First-principles data

orthorhombic SeO2 (selenium(IV) oxide) in Pmc2_1, no. 26, (100) plane strained biaxially by +1.5%
functional: HSE06+D3
remark: doubtful: two programs disagree under rev-vdW-DF2
minimum distance from O to its nearest neighbors: 1.616 Å

NaSnBr3 in P1, Cm order with 14% unlike pairs
functional: GW (G0W0 from r2SCAN)
calculated VBM–CBM gap: 4.0 eV

orthorhombic BaGe2Ni in Cmcm, no. 63
functional: r2SCAN
remark: without LO-TO splitting
highest optical phonon frequency at Γ: 223 cm-1

C8H12S4 in P-1, at 0.5 GPa
functional: r2SCAN+D3(BJ)
electron band mass: 2.32 m0